1. beta-Ga2O3 (C2/m), Ca on Ga's site next to Cl on O's site, in its lowest form at each charge: HSEsol (remark: not checked against measurements) defect relaxation volume for q = 0 20.9 Å3, slope of the defect formation energy versus biaxial strain in the (001) plane (tensile positive) for charge state 0 -304 meV/%, dE_f/dε (uniaxial stress ∥ [100], tensile ε > 0, q = 0) -66 meV/%
2. zinc-blende GaSb (F-43m, no. 216), Ga_Sb center, most stable configuration of each charge state: HSEsol (remark: not checked against measurements) relaxation volume for q = -2, EF at the VBM -8.1 Å3, trace of the relaxation volume tensor for q = -2, EF at the CBM -53.8 Å3, change in formation energy per unit tensile biaxial strain in the (001) plane for charge state -2 with the Fermi level at the valence band maximum 33 meV/%, ∂E_form/∂ε for [110] uniaxial loading with free lateral relaxation, tensile strain positive, charge -2, Fermi energy at the VBM 16 meV/%
3. MgO (Fm-3m), Ga on Mg's site next to N on O's site, in its lowest form at each charge: HSE06 (remark: not checked against measurements) defect relaxation volume for q = 0 1.8 Å3, biaxial strain coefficient of the defect formation energy ((001) plane, tensile positive), lowest value over all orientations, charge state 0 -46 meV/%, upper bound over defect orientations of the formation energy change per unit tensile biaxial strain in the (001) plane, defect charge 0 -15 meV/%, lowest slope of formation energy vs. tensile strain among defect orientations, uniaxial stress along [110], charge 0 -22 meV/%, strain derivative of the defect formation energy for uniaxial stress along [110] (tensile strain positive), charge state 0, maximum over defect orientations -7 meV/%
4. alpha-quartz SiO₂, Sn_Si–Hᵢ pair, most stable configuration of each charge state: DD-r²SCAN (remark: not checked against measurements) relaxation volume for q = +1, EF at the VBM 10.0 Å3, trace of the relaxation volume tensor for q = +1, EF at the CBM 30.7 Å3, change in formation energy per unit tensile biaxial strain in the (001) plane for charge state +1 with the Fermi level at the valence band maximum -43 meV/%, rate of change of the formation energy with uniaxial-stress tensile strain along [100], q = +1, Fermi energy at the valence band edge, lowest value over orientations -49 meV/%, max. dE_f/dε over orientations (uniaxial stress ∥ [100], tensile ε > 0, q = +1, EF = E_VBM) 23 meV/%
5. zinc-blende GaAs (F-43m, no. 216), S_As–Sn_Ga pair, most stable configuration of each charge state: HSE06 defect relaxation volume for q = 0 11.0 Å3, slope of the defect formation energy versus biaxial strain in the (001) plane (tensile positive) for charge state 0 -57 meV/%, lowest slope of formation energy vs. tensile strain among defect orientations, uniaxial stress along [110], charge 0 -68 meV/%, strain derivative of the defect formation energy for uniaxial stress along [110] (tensile strain positive), charge state 0, maximum over defect orientations 12 meV/%
6. 2H-AlN, Hf_Al–Zn_Al pair, most stable configuration of each charge state: r²SCAN (remark: not checked against measurements) relaxation volume for q = +1, EF at the VBM 11.2 Å3, trace of the relaxation volume tensor for q = +1, EF at the CBM 17.9 Å3, change in formation energy per unit tensile biaxial strain in the (001) plane for charge state +1 with the Fermi level at the valence band maximum -232 meV/%, rate of change of the formation energy with uniaxial-stress tensile strain along [100], q = +1, Fermi energy at the valence band edge, lowest value over orientations -84 meV/%, max. dE_f/dε over orientations (uniaxial stress ∥ [100], tensile ε > 0, q = +1, EF = E_VBM) -82 meV/%
7. wurtzite GaN, O_N–Sn_Ga pair, most stable configuration of each charge state: HSE06 (remark: the pair may not be bound; not checked against measurements) relaxation volume for q = +2, EF at the VBM 8.3 Å3, trace of the relaxation volume tensor for q = +2, EF at the CBM 20.5 Å3, change in formation energy per unit tensile biaxial strain in the (001) plane for charge state +2 with the Fermi level at the valence band maximum -215 meV/%, rate of change of the formation energy with uniaxial-stress tensile strain along [100], q = +2, Fermi energy at the valence band edge, lowest value over orientations -77 meV/%, max. dE_f/dε over orientations (uniaxial stress ∥ [100], tensile ε > 0, q = +2, EF = E_VBM) -71 meV/%
8. 4H-SiC, B_Si–Va_Si pair, most stable configuration of each charge state: DD-r²SCAN (remark: the spin is unsure; the pair may not be bound; not checked against measurements) relaxation volume for q = -2, EF at the VBM -3.3 Å3, trace of the relaxation volume tensor for q = -2, EF at the CBM -4.2 Å3, change in formation energy per unit tensile biaxial strain in the (001) plane for charge state -2 with the Fermi level at the valence band maximum 139 meV/%, rate of change of the formation energy with uniaxial-stress tensile strain along [100], q = -2, Fermi energy at the valence band edge, lowest value over orientations 27 meV/%, max. dE_f/dε over orientations (uniaxial stress ∥ [100], tensile ε > 0, q = -2, EF = E_VBM) 83 meV/%
9. baddeleyite-type HfO₂, C_O–Sc_Hf pair, most stable configuration of each charge state: HSE06 (remark: the spin is unsure; not checked against measurements) relaxation volume for q = +1, EF at the VBM 0.3 Å3, trace of the relaxation volume tensor for q = +1, EF at the CBM 0.3 Å3
10. θ-Al2O3 (C2/m), Ga on Al's site next to a vacancy of O, in its lowest form at each charge: DD-r²SCAN (remark: not checked against measurements) relaxation volume for q = -1, EF at the VBM 2.4 Å3, trace of the relaxation volume tensor for q = -1, EF at the CBM -4.8 Å3
11. Ag (Fm-3m, no. 225), Te replacing Ag at the coherent twin interface with (111) twin plane: r²SCAN (VASP) relaxation volume far from the fault 6.5 Å3
12. BN (F-43m), Ti on B's site, in its lowest form at each charge: DD-r²SCAN (remark: not checked against measurements) relaxation volume for q = -1, EF at the VBM 13.4 Å3, trace of the relaxation volume tensor for q = -1, EF at the CBM 12.8 Å3, change in formation energy per unit tensile biaxial strain in the (001) plane for charge state -1 with the Fermi level at the valence band maximum -539 meV/%, ∂E_form/∂ε for [110] uniaxial loading with free lateral relaxation, tensile strain positive, charge -1, Fermi energy at the VBM -272 meV/%
13. cubic Y₂O₃, Al_Y–F_O pair, most stable configuration of each charge state: HSE06 (remark: not checked against measurements) defect relaxation volume for q = 0 -10.1 Å3
14. β-Si3N4 (P63/m), Mg on Si's site next to P on Si's site, in its lowest form at each charge: DD-r²SCAN (remark: not checked against measurements) defect relaxation volume for q = 0 6.3 Å3
15. V₂N (P-31m, no. 162), oxygen trapped by the vanadium vacancy, oxygen with 5 V and 2 N in its coordination shell: r²SCAN (remark: rough, from a coarse k-mesh) defect relaxation volume 0.6 Å3
16. bixbyite In₂O₃ (Ia-3, no. 206), F_O–Zn_In pair, most stable configuration of each charge state: HSE06 (remark: not checked against measurements) relaxation volume for q = +1, EF at the VBM -2.3 Å3, trace of the relaxation volume tensor for q = +1, EF at the CBM 3.7 Å3
17. hcp Co (P63/mmc), In on Co's site next to a vacancy of Co, in the lowest form on its migration path: PBEsol (remark: a rival form or path lies close; the same calculation in RPBE missed its lab check) defect relaxation volume 4.4 Å3
18. tetragonal rutile SnO₂, Bi_Sn center, most stable configuration of each charge state: HSE06 (remark: not checked against measurements) relaxation volume for q = -1, EF at the VBM 15.3 Å3, trace of the relaxation volume tensor for q = -1, EF at the CBM 6.5 Å3, change in formation energy per unit tensile biaxial strain in the (001) plane for charge state -1 with the Fermi level at the valence band maximum -202 meV/%, ∂E_form/∂ε for [100] uniaxial loading with free lateral relaxation, tensile strain positive, charge -1, Fermi energy at the VBM -42 meV/%
19. HfSiO₄ (I4₁/amd, no. 141), Zrᵢ center, lowest-energy structure on the migration pathway: HSE06 (remark: not checked against measurements) relaxation volume for q = +2, EF at the VBM 16.1 Å3, trace of the relaxation volume tensor for q = +2, EF at the CBM 24.0 Å3
20. TiSi₂ (Cmcm, no. 63), V_Si–N complex, energetically most favorable Si site, N adjacent to 3 Si and 2 Ti: r²SCAN (remark: rough, from a coarse k-mesh) defect relaxation volume 4.2 Å3
21. HfB₂ (P6/mmm, no. 191), Hᵢ center, energetically preferred site, H with 1 neighboring B: r²SCAN (remark: rough, from a coarse k-mesh) defect relaxation volume 2.3 Å3
22. Cu2O (Pn-3m), Na on Cu's site next to a vacancy of Cu, in its lowest form at each charge: HSE06 (remark: not checked against measurements) relaxation volume for q = -1, EF at the VBM -5.6 Å3, trace of the relaxation volume tensor for q = -1, EF at the CBM -9.4 Å3, (dE_f/dε_∥)_min over orientations, (001) biaxial strain, tension positive, q = -1, EF = E_VBM -10 meV/%, (dE_f/dε_∥)_max over orientations, (001) biaxial strain, tension positive, q = -1, EF = E_VBM 55 meV/%, rate of change of the formation energy with uniaxial-stress tensile strain along [110], q = -1, Fermi energy at the valence band edge, lowest value over orientations -8 meV/%, max. dE_f/dε over orientations (uniaxial stress ∥ [110], tensile ε > 0, q = -1, EF = E_VBM) 45 meV/%
23. zinc-blende AlAs, Be_Al–Va_As pair, most stable configuration of each charge state: HSE06 (remark: not checked against measurements) defect relaxation volume for q = 0 -22.3 Å3, slope of the defect formation energy versus biaxial strain in the (001) plane (tensile positive) for charge state 0 111 meV/%, lowest slope of formation energy vs. tensile strain among defect orientations, uniaxial stress along [110], charge 0 20 meV/%, strain derivative of the defect formation energy for uniaxial stress along [110] (tensile strain positive), charge state 0, maximum over defect orientations 88 meV/%
24. Ti₅Si₃ (P6₃/mcm, no. 193), migration of the argon interstitial, at the highest-energy transition state for diffusion along [001], Ar coordinated by 3 Ti: r²SCAN (remark: rough, from a coarse k-mesh) defect relaxation volume 21.2 Å3